First-principles data

With r²SCAN+rVV10, we obtain for Cu2CdSnTe2Se2 [C2, monoclinic] a mass density of 5.96 g cm⁻³, a ΔE vs. competing phases of 24 meV per atom and an atomization energy per atom of 3.26 eV atom⁻¹.

With RPBE, we obtain for the (110) surface of Ho3Ni6Si2 [Im-3m] a RPBE ΔE_ads(*N) of -2.02 eV.

Calculations on the (101) surface of Ag4O3 [I41/amd] with r2SCAN yield a surface energy of 0.57 J m-2.

Calculations on RuIrO4 [Cmmm, orthorhombic] with r2SCAN yield a net spin moment of 0.00 μB/atom.